compound & case & method & remark & Gibbs free energy of reaction at 25 °C [kJ/mol] & electronic reaction energy [kJ/mol] \\
\hline
reaction of HF with GeH(GeH3)(SiH3)2 in water to give GeHF(GeH3)(SiH3) and SiH4 & purely implicit solvation in pure water, undissociated molecules at 1 M & ωB97M-V/SMD//B3LYP-D4 & checked against only a few measurements; the continuum hydrates HF too weakly & -29.2 & -18.7 \\